Simulation summary

r2SCAN meta-GGA run on amorphous phase of InGaZnO4 (270 K/ps quench), Ga atom (bonded to 4 O and 1 H; to 4 O without the defect; 1.75 Å from the defect) at an O vacancy holding one H (charge +1; as H on metal; the missing O was bonded to 1 In and 2 Ga; nearest metals Ga at 1.8 Å, Ga at 2.0 Å, In at 2.5 Å, In at 3.2 Å and Zn at 3.2 Å) (remark: not checked against measurements; a learned potential made the glass; includes a lasting rearrangement of the glass; without the cell's charged background, about 0.2 eV higher per unit of positive charge; with the core hole its sign may differ) finished: initial-state Ga 1s binding-energy shift (relative to its element's mean in the defect-free film) = 0.68 eV, initial-state Ga 1s binding-energy shift (relative to the same atom without the defect) = 0.96 eV